Relaxed structures from a DFT study of Al on Si's site next to Te on Si's site in Si (Fd-3m)

They can include metastable forms and reference structures, such as a clean host or a free molecule. Learned potentials proposed many of the starting structures, and made any amorphous part.

A periodic cell (AlSi254Te, charge +1), relaxed in HSE06:
256
Lattice="-10.8781 10.8781 10.8781 10.8781 -10.8781 10.8781 10.8781 10.8781 -10.8781" pbc="T T T"
Si 9.518 9.519 -9.519
Si 10.882 8.164 -8.161
Si 8.159 10.876 -8.158
Si 9.526 6.81 -6.799
Si 6.799 14.948 -6.797
Si 5.438 5.444 -5.434
Si 8.154 8.159 -5.443
Si 13.595 8.156 -5.448
Si 8.16 13.593 -5.437
Si 5.448 16.299 -5.421
Si 4.078 4.103 -4.056
Si 9.52 4.082 -4.077
Si 6.798 6.803 -4.078
Si 12.236 6.798 -4.088
Si 4.078 9.518 -4.079
Si 9.507 9.524 -4.088
Si 6.787 12.237 -4.087
Si 4.074 14.948 -4.068
Si 5.438 2.724 -2.714
Si 8.154 5.438 -2.72
Si 13.586 5.412 -2.746
Si 2.719 5.454 -2.704
Si 10.86 8.149 -2.737
Si 5.437 8.16 -2.718
Si 2.721 10.878 -2.72
Si 8.141 10.879 -2.732
Si 5.439 13.593 -2.715
Si 2.719 16.305 -2.702
Si 4.079 1.361 -1.358
Si 1.361 4.078 -1.362
Si 6.798 4.081 -1.355
Si 12.236 4.07 -1.36
Si 4.079 6.808 -1.35
Si 9.509 6.799 -1.359
Si 14.98 6.751 -1.407
Si 1.364 9.517 -1.361
Si 6.794 9.52 -1.36
Si 12.195 9.55 -1.392
Si 4.078 12.235 -1.357
Si 9.492 12.242 -1.382
Si 6.794 14.959 -1.359
Si 4.077 17.676 -1.355
Si 1.358 20.396 -1.358
Si 9.526 1.359 -1.348
Si 1.36 14.949 -1.348
Si 13.463 8.011 -0.147
Si -0.001 0 0
Si 5.437 0.001 0
Si 10.882 -0.002 0.006
Si 16.311 -0.002 0.006
Si 2.719 2.72 0
Si 8.155 2.716 0
Si 13.595 2.711 -0.003
Si 19.039 2.714 0.001
Si 0.005 5.436 0.001
Si 5.437 5.44 0.002
Si 10.86 5.421 -0.009
Si 16.316 5.416 0.001
Si 2.721 8.164 0.006
Si 8.152 8.16 0.002
Si 0.009 10.88 -0.003
Si 5.438 10.879 0.002
Si 10.836 10.894 -0.014
Si 2.722 13.593 0.006
Si 0.004 16.321 0
Si 4.076 -1.357 1.359
Si 9.518 -1.361 1.361
Si 14.954 -1.361 1.363
Si 1.362 1.357 1.358
Si 6.796 1.357 1.361
Si 12.238 1.356 1.364
Si 17.678 1.356 1.359
Si -1.346 4.065 1.356
Si 4.078 4.079 1.359
Si 9.507 4.071 1.366
Si 14.956 4.062 1.361
Si 1.363 6.797 1.359
Si 6.794 6.798 1.361
Si 12.195 6.766 1.392
Si -1.343 9.519 1.361
Si 4.08 9.521 1.363
Si 9.507 9.52 1.362
Si 1.363 12.237 1.364
Si 6.797 12.24 1.36
Si -1.351 14.968 1.366
Si 4.08 14.957 1.361
Si 1.362 17.68 1.361
Si 5.433 -2.714 2.718
Si 10.877 -2.719 2.72
Si 16.315 -2.719 2.72
Si 2.719 0 2.718
Si 8.159 0 2.718
Si 13.597 -0.002 2.72
Si 0.007 2.712 2.722
Si 5.433 2.715 2.717
Si 10.877 2.717 2.719
Si 16.32 2.711 2.722
Si -2.693 5.412 2.731
Si 2.721 5.439 2.72
Si 8.141 5.426 2.72
Si 13.598 5.419 2.719
Si 10.836 8.144 2.736
Si 0.008 8.156 2.722
Si 5.438 8.16 2.72
Si -2.7 10.877 2.719
Si 2.721 10.878 2.72
Si 8.153 10.882 2.724
Si 0.002 13.599 2.719
Si 5.439 13.598 2.72
Si -2.707 16.335 2.72
Si 2.719 16.317 2.718
Si 14.957 -4.078 4.081
Si 1.36 -1.356 4.076
Si 6.8 -1.361 4.075
Si 12.24 -1.362 4.077
Si 17.674 -1.359 4.077
Si -1.36 1.359 4.078
Si 4.075 1.359 4.076
Si 9.518 1.358 4.079
Si 14.953 1.356 4.079
Si 1.36 4.08 4.078
Si 6.787 4.071 4.079
Si 12.23 4.073 4.087
Si -1.351 6.798 4.081
Si 4.078 6.802 4.077
Si 9.491 6.776 4.084
Si 14.925 6.766 4.123
Si 12.17 9.443 4.147
Si 1.363 9.522 4.079
Si 6.797 9.518 4.081
Si -4.046 9.55 4.123
Si -1.354 12.245 4.087
Si 4.081 12.235 4.077
Si -4.057 14.984 4.084
Si 1.361 14.958 4.079
Si 8.161 -2.719 5.434
Si 13.597 -2.719 5.44
Si -0.001 -0.001 5.437
Si 5.442 0.002 5.431
Si 10.886 0.002 5.431
Si 16.311 -0.002 5.435
Si 2.72 2.72 5.437
Si 8.16 2.721 5.435
Si 13.598 2.717 5.44
Si 0.004 5.437 5.441
Si 5.439 5.443 5.435
Si 10.874 5.438 5.444
Si 2.722 8.164 5.435
Si 8.153 8.159 5.444
Si 0.002 10.877 5.44
Si 5.439 10.878 5.44
Si -2.719 13.602 5.444
Si 2.717 13.59 5.432
Si -0.002 16.316 5.435
Si 5.438 16.314 5.434
Si -2.702 8.149 5.457
Si 13.581 8.144 5.481
Si -5.425 10.894 5.481
Si 10.851 10.865 5.466
Si 6.805 -4.086 6.791
Si 12.239 -4.081 6.798
Si 4.078 -1.359 6.782
Si 9.533 -1.364 6.784
Si 1.352 1.367 6.793
Si 6.799 1.361 6.79
Si 12.239 1.358 6.799
Si -1.362 4.081 6.797
Si 4.074 4.09 6.79
Si 9.516 4.077 6.801
Si -4.08 6.799 6.809
Si 1.36 6.81 6.791
Si 6.794 6.8 6.801
Si 12.233 6.777 6.826
Si -6.801 9.52 6.81
Si -1.351 9.524 6.81
Si 4.08 9.52 6.799
Si 9.495 9.519 6.823
Si -4.057 12.242 6.825
Si 1.361 12.237 6.799
Si 6.801 12.236 6.798
Si 4.083 14.943 6.785
Si 5.438 -2.719 8.136
Si 2.72 -0.001 8.139
Si 8.185 0.011 8.132
Si 5.448 2.738 8.141
Si 2.719 5.456 8.146
Si 8.161 -5.442 8.156
Si 10.883 -2.719 8.156
Si -0.005 2.724 8.158
Si 10.882 2.721 8.157
Si -2.719 5.438 8.163
Si 8.159 5.443 8.158
Si -5.441 8.16 8.166
Si 0.004 8.159 8.163
Si 5.437 8.161 8.16
Si 10.873 8.159 8.164
Si -8.163 10.882 8.164
Si -2.707 10.879 8.176
Si 2.719 10.876 8.158
Si 8.143 10.878 8.174
Si -0.002 13.593 8.157
Si 5.438 13.592 8.156
Si 6.805 -6.807 9.512
Si 9.527 -4.086 9.512
Si 6.846 -1.383 9.471
Si 4.047 1.403 9.485
Si 9.527 1.361 9.518
Si 1.355 4.106 9.496
Si 6.798 4.089 9.519
Si -1.362 6.803 9.52
Si 4.078 6.803 9.518
Si 9.517 6.8 9.523
Si -4.079 9.52 9.523
Si 1.362 9.519 9.521
Si 6.789 9.518 9.528
Si 4.08 12.234 9.517
Si 5.587 0.136 10.73
Si 8.181 -2.719 10.879
Si -2.725 2.724 10.879
Si 8.176 2.738 10.869
Si 2.703 2.761 10.864
Si -5.441 5.441 10.881
Si -0.005 5.444 10.879
Si 5.438 5.446 10.879
Si -8.16 8.16 10.879
Si -2.721 8.16 10.881
Si 2.719 8.159 10.88
Si 8.157 8.161 10.88
Si 6.846 -4.127 12.215
Te 4.099 -1.379 12.219
Si 1.292 1.427 12.163
Si -1.383 4.103 12.239
Si 4.078 4.091 12.239
Si -4.089 6.808 12.238
Si 1.358 6.8 12.238
Si 6.799 6.803 12.24
Si 6.832 1.403 12.27
Si -0.027 2.746 13.585
Si 5.453 2.761 13.614
Si 2.716 5.444 13.602
Si -2.735 5.454 13.598
Si 5.586 -2.867 13.733
Al 2.543 0.175 13.774
Si -1.355 1.357 14.955
Si 4.154 1.427 15.025
Si -4.078 4.078 14.956
Si 1.362 4.074 14.955
Si -6.798 6.797 14.954
Si -1.359 6.797 14.956
Si -2.717 2.717 16.315
Si 2.732 2.746 16.344
Si 0.003 5.436 16.315
Si 1.362 1.357 17.672
Si -1.356 4.076 17.674
Si 0.002 2.717 19.034
Si -1.359 1.358 20.395

A periodic cell (AlSi254Te, charge +1), relaxed in DD-r2SCAN (8.5% exact exchange):
256
Lattice="-10.8755 10.8755 10.8755 10.8755 -10.8755 10.8755 10.8755 10.8755 -10.8755" pbc="T T T"
Si 9.516 9.517 -9.517
Si 10.879 8.162 -8.159
Si 8.156 10.874 -8.156
Si 9.524 6.808 -6.798
Si 6.798 14.945 -6.795
Si 5.437 5.443 -5.433
Si 8.152 8.157 -5.442
Si 13.591 8.154 -5.446
Si 10.874 10.875 -5.44
Si 8.158 13.59 -5.435
Si 5.447 16.295 -5.419
Si 4.077 4.101 -4.055
Si 9.518 4.08 -4.076
Si 6.796 6.801 -4.077
Si 12.233 6.796 -4.087
Si 4.077 9.515 -4.078
Si 9.504 9.522 -4.087
Si 6.786 12.234 -4.086
Si 4.072 14.945 -4.067
Si 5.437 2.723 -2.713
Si 8.152 5.436 -2.72
Si 13.583 5.41 -2.746
Si 2.718 5.453 -2.704
Si 10.856 8.147 -2.737
Si 5.435 8.158 -2.717
Si 2.72 10.876 -2.719
Si 8.139 10.876 -2.731
Si 5.437 13.59 -2.715
Si 2.718 16.301 -2.702
Si 4.078 1.361 -1.358
Si 1.36 4.077 -1.361
Si 6.796 4.08 -1.355
Si 12.233 4.069 -1.36
Si 17.679 4.07 -1.366
Si 14.975 6.75 -1.407
Si 4.078 6.806 -1.35
Si 9.506 6.798 -1.359
Si 1.363 9.515 -1.36
Si 6.792 9.517 -1.36
Si 12.191 9.547 -1.393
Si 4.077 12.232 -1.356
Si 9.49 12.239 -1.381
Si 6.793 14.955 -1.358
Si 4.076 17.672 -1.355
Si 1.357 20.392 -1.358
Si 9.524 1.359 -1.348
Si 1.36 14.946 -1.348
Si 13.457 8.008 -0.149
Si -0.001 0 0
Si 5.435 0 0
Si 10.879 -0.002 0.006
Si 16.307 -0.002 0.006
Si 2.718 2.72 0
Si 8.152 2.715 0
Si 13.591 2.71 -0.003
Si 19.034 2.714 0.001
Si 0.005 5.435 0.001
Si 5.435 5.439 0.002
Si 10.856 5.419 -0.01
Si 16.312 5.416 0.001
Si 2.72 8.162 0.006
Si 8.149 8.158 0.001
Si 0.008 10.878 -0.003
Si 5.437 10.876 0.002
Si 10.835 10.891 -0.014
Si 2.721 13.59 0.006
Si 0.004 16.317 0
Si 4.075 -1.357 1.359
Si 9.516 -1.36 1.361
Si 14.951 -1.361 1.362
Si 1.361 1.357 1.357
Si 6.794 1.357 1.36
Si 12.235 1.356 1.363
Si 17.673 1.355 1.359
Si -1.345 4.064 1.356
Si 4.077 4.078 1.359
Si 9.504 4.069 1.365
Si 14.953 4.062 1.36
Si 1.363 6.796 1.359
Si 6.792 6.796 1.361
Si 12.191 6.764 1.39
Si -1.343 9.517 1.36
Si 4.079 9.519 1.362
Si 9.505 9.517 1.361
Si 1.362 12.234 1.363
Si 6.795 12.237 1.36
Si -1.351 14.965 1.365
Si 4.079 14.954 1.361
Si 1.361 17.676 1.36
Si 5.432 -2.713 2.717
Si 10.874 -2.719 2.719
Si 16.311 -2.719 2.72
Si 2.718 0 2.717
Si 8.156 0 2.717
Si 13.594 -0.002 2.719
Si 0.007 2.711 2.721
Si 5.432 2.715 2.717
Si 10.874 2.716 2.718
Si 16.316 2.71 2.722
Si -2.692 5.41 2.73
Si 2.72 5.437 2.719
Si 8.139 5.426 2.72
Si 13.595 5.418 2.718
Si 10.835 8.143 2.735
Si 0.008 8.154 2.722
Si 5.437 8.159 2.72
Si -2.7 10.875 2.718
Si 2.72 10.876 2.719
Si 8.151 10.879 2.723
Si 0.002 13.595 2.718
Si 5.437 13.595 2.719
Si -2.707 16.33 2.72
Si 2.718 16.313 2.717
Si 14.953 -4.077 4.08
Si 1.36 -1.356 4.075
Si 6.798 -1.36 4.075
Si 12.237 -1.362 4.076
Si 17.669 -1.359 4.076
Si -1.36 1.358 4.077
Si 4.074 1.359 4.075
Si 9.515 1.358 4.077
Si 14.95 1.356 4.078
Si 1.36 4.079 4.077
Si 6.786 4.07 4.078
Si 12.227 4.073 4.086
Si -1.351 6.796 4.08
Si 4.077 6.8 4.076
Si 9.49 6.775 4.082
Si 14.923 6.764 4.122
Si 12.167 9.442 4.146
Si -4.045 9.547 4.122
Si 1.362 9.52 4.078
Si 6.795 9.516 4.08
Si -1.354 12.242 4.086
Si 4.08 12.233 4.076
Si -4.057 14.98 4.082
Si 1.361 14.954 4.077
Si 8.159 -2.718 5.433
Si 13.594 -2.719 5.439
Si 5.44 0.002 5.429
Si 10.883 0.002 5.43
Si 16.307 -0.002 5.434
Si 2.719 2.72 5.435
Si 8.158 2.721 5.433
Si 13.595 2.716 5.439
Si 0.004 5.436 5.44
Si 5.437 5.442 5.434
Si 10.871 5.437 5.442
Si 2.721 8.162 5.434
Si 8.151 8.157 5.442
Si 0.002 10.875 5.439
Si 5.437 10.876 5.439
Si -2.719 13.599 5.442
Si 2.716 13.587 5.43
Si -0.003 16.312 5.433
Si 5.437 16.311 5.433
Si -2.701 8.147 5.457
Si 13.578 8.143 5.478
Si -5.424 10.891 5.478
Si 10.848 10.863 5.465
Si 6.803 -4.085 6.789
Si 12.236 -4.08 6.796
Si 4.077 -1.359 6.781
Si 9.53 -1.364 6.783
Si 1.351 1.367 6.792
Si 6.798 1.361 6.788
Si 12.236 1.358 6.798
Si -1.362 4.08 6.795
Si 4.072 4.09 6.788
Si 9.513 4.076 6.8
Si -4.079 6.798 6.807
Si 1.36 6.808 6.789
Si 6.793 6.798 6.799
Si 12.231 6.775 6.823
Si -6.799 9.517 6.808
Si -1.351 9.522 6.809
Si 4.078 9.517 6.797
Si 9.492 9.517 6.821
Si -4.057 12.239 6.823
Si 1.361 12.234 6.798
Si 6.799 12.234 6.796
Si 4.082 14.939 6.783
Si 5.436 -2.718 8.135
Si 2.719 -0.001 8.137
Si 8.183 0.011 8.13
Si 5.447 2.738 8.138
Si 2.718 5.455 8.145
Si 8.159 -5.441 8.154
Si 10.88 -2.718 8.154
Si -0.005 2.723 8.156
Si 10.88 2.721 8.155
Si -2.718 5.436 8.161
Si 8.157 5.442 8.155
Si -5.439 8.158 8.164
Si 0.004 8.157 8.161
Si 5.436 8.159 8.158
Si 10.871 8.157 8.162
Si -8.161 10.879 8.161
Si -2.707 10.876 8.174
Si 2.718 10.874 8.157
Si 8.141 10.876 8.172
Si -0.003 13.59 8.155
Si 5.437 13.589 8.154
Si 9.524 -4.085 9.51
Si 6.844 -1.382 9.469
Si 4.047 1.403 9.483
Si 9.525 1.361 9.515
Si 1.355 4.104 9.495
Si 6.796 4.088 9.517
Si -1.361 6.801 9.517
Si 4.076 6.802 9.515
Si 9.514 6.798 9.52
Si -4.078 9.517 9.521
Si 1.361 9.517 9.519
Si 6.788 9.516 9.525
Si 4.079 12.231 9.515
Si 5.586 0.137 10.727
Si 8.178 -2.718 10.877
Si -2.725 2.723 10.876
Si 8.175 2.738 10.866
Si 2.703 2.759 10.862
Si -5.44 5.439 10.878
Si -0.005 5.443 10.876
Si 5.436 5.445 10.877
Si -8.158 8.159 10.876
Si -2.721 8.158 10.878
Si 2.718 8.157 10.878
Si 8.155 8.159 10.877
Si 6.844 -4.126 12.213
Te 4.096 -1.378 12.217
Si 1.292 1.427 12.161
Si -1.383 4.101 12.236
Si 4.076 4.089 12.237
Si -4.088 6.806 12.235
Si 1.357 6.799 12.235
Si 6.798 6.802 12.237
Si 6.83 1.403 12.266
Si -0.027 2.746 13.582
Si 5.451 2.759 13.61
Si 2.715 5.442 13.598
Si -2.735 5.453 13.595
Si 5.586 -2.868 13.732
Al 2.544 0.174 13.769
Si -1.355 1.357 14.952
Si 4.152 1.427 15.021
Si -4.077 4.077 14.953
Si 1.361 4.074 14.952
Si -6.797 6.796 14.95
Si -1.359 6.795 14.953
Si -2.717 2.716 16.311
Si 2.731 2.746 16.34
Si 0.002 5.435 16.311
Si 1.361 1.357 17.668
Si -1.356 4.075 17.669
Si 0.002 2.716 19.03
Si -1.359 1.358 20.39

A periodic cell (AlSi254Te, charge +1), relaxed in r2SCAN:
256
Lattice="-10.8885 10.8885 10.8885 10.8885 -10.8885 10.8885 10.8885 10.8885 -10.8885" pbc="T T T"
Si 9.527 9.529 -9.528
Si 10.892 8.172 -8.169
Si 8.166 10.886 -8.166
Si 9.535 6.816 -6.806
Si 6.806 14.962 -6.803
Si 13.608 8.164 -5.453
Si 5.443 5.449 -5.44
Si 8.162 8.166 -5.448
Si 10.887 10.888 -5.447
Si 8.168 13.606 -5.442
Si 5.454 16.314 -5.425
Si 4.082 4.106 -4.06
Si 9.529 4.085 -4.081
Si 6.804 6.809 -4.082
Si 12.247 6.804 -4.092
Si 4.081 9.527 -4.083
Si 9.515 9.533 -4.092
Si 6.794 12.249 -4.091
Si 4.077 14.962 -4.071
Si 5.443 2.726 -2.717
Si 8.161 5.443 -2.723
Si 13.599 5.417 -2.749
Si 2.721 5.459 -2.707
Si 5.441 8.168 -2.72
Si 10.869 8.156 -2.741
Si 2.724 10.889 -2.722
Si 8.149 10.889 -2.734
Si 5.444 13.606 -2.718
Si 2.721 16.32 -2.705
Si 4.083 1.363 -1.359
Si 1.362 4.082 -1.363
Si 6.804 4.084 -1.357
Si 12.247 4.074 -1.362
Si 17.7 4.075 -1.367
Si 4.083 6.814 -1.352
Si 9.517 6.805 -1.361
Si 14.993 6.758 -1.409
Si 1.365 9.527 -1.362
Si 6.8 9.529 -1.362
Si 12.205 9.558 -1.395
Si 4.082 12.247 -1.358
Si 9.501 12.253 -1.383
Si 6.801 14.973 -1.36
Si 4.081 17.693 -1.357
Si 1.359 20.416 -1.359
Si 9.535 1.36 -1.35
Si 1.361 14.963 -1.35
Si 13.471 8.016 -0.15
Si -0.001 0 0
Si 5.442 0 0
Si 10.892 -0.002 0.006
Si 16.326 -0.002 0.006
Si 2.721 2.723 0
Si 8.162 2.718 0
Si 13.608 2.713 -0.003
Si 19.057 2.717 0.001
Si 0.005 5.442 0.001
Si 5.441 5.446 0.002
Si 10.869 5.425 -0.01
Si 16.331 5.422 0.002
Si 2.723 8.172 0.006
Si 8.159 8.167 0.001
Si 0.008 10.891 -0.003
Si 5.444 10.889 0.002
Si 10.848 10.904 -0.014
Si 2.724 13.606 0.006
Si 0.004 16.337 0
Si 4.08 -1.358 1.36
Si 9.527 -1.362 1.363
Si 14.968 -1.362 1.364
Si 1.363 1.359 1.359
Si 6.802 1.359 1.362
Si 12.25 1.358 1.365
Si 17.694 1.357 1.36
Si -1.347 4.068 1.357
Si 4.081 4.083 1.361
Si 9.515 4.074 1.367
Si 14.97 4.066 1.362
Si 1.365 6.804 1.36
Si 6.8 6.804 1.363
Si 12.205 6.771 1.392
Si -1.345 9.528 1.362
Si 4.084 9.53 1.364
Si 9.516 9.529 1.363
Si 1.364 12.249 1.365
Si 6.803 12.251 1.361
Si -1.352 14.983 1.367
Si 4.083 14.971 1.362
Si 1.363 17.697 1.362
Si 5.438 -2.716 2.721
Si 10.887 -2.722 2.723
Si 16.33 -2.722 2.723
Si 2.721 0 2.72
Si 8.166 0 2.72
Si 13.61 -0.002 2.723
Si 0.007 2.714 2.724
Si 5.438 2.718 2.72
Si 10.887 2.719 2.721
Si 16.335 2.713 2.725
Si -2.695 5.417 2.734
Si 2.724 5.444 2.723
Si 8.149 5.432 2.723
Si 13.611 5.425 2.721
Si 0.008 8.164 2.725
Si 5.444 8.168 2.723
Si 10.848 8.152 2.738
Si -2.703 10.888 2.721
Si 2.724 10.889 2.723
Si 8.161 10.892 2.726
Si 0.002 13.611 2.721
Si 5.444 13.611 2.723
Si -2.71 16.35 2.723
Si 2.721 16.332 2.72
Si 14.971 -4.082 4.085
Si 1.361 -1.358 4.08
Si 6.806 -1.362 4.079
Si 12.251 -1.363 4.081
Si 17.69 -1.36 4.081
Si -1.362 1.36 4.082
Si 4.079 1.36 4.08
Si 9.527 1.359 4.082
Si 14.968 1.358 4.083
Si 1.362 4.083 4.082
Si 6.794 4.075 4.083
Si 12.242 4.077 4.091
Si -1.352 6.804 4.085
Si 4.082 6.808 4.081
Si 9.501 6.783 4.087
Si 14.941 6.771 4.127
Si 1.364 9.531 4.083
Si 6.803 9.527 4.085
Si -4.05 9.558 4.127
Si 4.085 12.247 4.081
Si -1.356 12.257 4.091
Si -4.062 14.997 4.087
Si 1.362 14.972 4.082
Si 12.181 9.453 4.151
Si 8.168 -2.721 5.439
Si 13.61 -2.722 5.445
Si 5.446 0.002 5.436
Si 10.896 0.002 5.437
Si 16.327 -0.002 5.44
Si 2.723 2.723 5.442
Si 8.168 2.724 5.44
Si 13.611 2.719 5.445
Si 0.004 5.442 5.447
Si 5.444 5.448 5.44
Si 10.884 5.444 5.448
Si 2.724 8.172 5.44
Si 8.161 8.167 5.449
Si 0.002 10.888 5.445
Si 5.444 10.889 5.445
Si -2.722 13.615 5.448
Si 2.72 13.603 5.437
Si -0.003 16.331 5.44
Si 5.443 16.33 5.439
Si -2.704 8.156 5.464
Si 13.595 8.152 5.485
Si -5.431 10.904 5.485
Si 10.861 10.876 5.471
Si 6.811 -4.09 6.797
Si 12.25 -4.085 6.804
Si 4.082 -1.36 6.789
Si 9.542 -1.365 6.791
Si 1.353 1.369 6.8
Si 6.806 1.363 6.796
Si 12.25 1.359 6.806
Si -1.364 4.085 6.804
Si 4.077 4.095 6.796
Si 9.525 4.081 6.808
Si -4.084 6.806 6.815
Si 1.361 6.816 6.797
Si 6.801 6.806 6.807
Si 12.245 6.783 6.831
Si -6.807 9.529 6.817
Si -1.352 9.533 6.817
Si 4.083 9.529 6.805
Si 9.504 9.528 6.829
Si 1.362 12.248 6.806
Si 6.807 12.248 6.804
Si -4.062 12.253 6.831
Si 4.087 14.957 6.791
Si 5.442 -2.721 8.145
Si 2.722 -0.001 8.147
Si 8.193 0.011 8.139
Si 5.454 2.741 8.148
Si 8.169 -5.447 8.164
Si 10.893 -2.721 8.164
Si -0.005 2.726 8.166
Si 10.893 2.724 8.165
Si -2.721 5.443 8.171
Si 8.167 5.449 8.165
Si 2.721 5.461 8.154
Si -5.446 8.167 8.173
Si 0.004 8.166 8.171
Si 5.442 8.169 8.168
Si 10.884 8.167 8.172
Si -8.17 10.892 8.171
Si -2.71 10.889 8.184
Si 2.721 10.886 8.166
Si 8.151 10.889 8.182
Si -0.003 13.606 8.165
Si 5.443 13.605 8.164
Si 9.535 -4.09 9.521
Si 6.852 -1.383 9.48
Si 4.052 1.405 9.494
Si 9.536 1.363 9.526
Si 1.357 4.109 9.506
Si 6.805 4.093 9.528
Si -1.363 6.809 9.529
Si 4.081 6.81 9.527
Si 9.526 6.806 9.532
Si -4.083 9.529 9.532
Si 1.363 9.528 9.531
Si 6.796 9.527 9.537
Si 4.084 12.245 9.526
Si 5.594 0.139 10.738
Si 8.188 -2.721 10.89
Si -2.728 2.726 10.889
Si 8.185 2.741 10.878
Si 2.706 2.762 10.875
Si -5.446 5.446 10.891
Si -0.005 5.449 10.889
Si 5.443 5.451 10.89
Si -8.167 8.168 10.889
Si -2.724 8.168 10.891
Si 2.721 8.167 10.891
Si 8.164 8.169 10.89
Si 6.852 -4.131 12.228
Te 4.099 -1.377 12.233
Si 1.293 1.429 12.176
Si -4.093 6.814 12.25
Si 1.359 6.807 12.25
Si 6.839 1.405 12.28
Si -1.385 4.106 12.25
Si 4.081 4.094 12.251
Si 6.806 6.81 12.251
Si -0.027 2.749 13.598
Si 5.458 2.762 13.626
Si 2.718 5.449 13.614
Si -2.738 5.459 13.611
Si 5.594 -2.872 13.75
Al 2.546 0.176 13.787
Si -1.357 1.359 14.97
Si 4.157 1.429 15.039
Si -4.082 4.082 14.971
Si 1.363 4.079 14.97
Si -6.805 6.804 14.968
Si -1.361 6.803 14.971
Si -2.72 2.72 16.33
Si 0.002 5.442 16.33
Si 2.734 2.749 16.36
Si 1.363 1.359 17.689
Si -1.358 4.08 17.691
Si 0.002 2.72 19.052
Si -1.361 1.36 20.414
